Within N12, the (1 1 0) surface plane of ZnNbSc₂ [P4/mmm] (film 8.7 angstroms in thickness) is found to have a work function Φ of 3.46 eV.
Within WC, the (0 0 1) surface plane of ScYMg [P4/nmm] (film 13.8 angstroms in thickness) (remark: doubtful: it includes the strain energy of another functional's geometry) is found to have a surface formation energy of 1.36 J m⁻².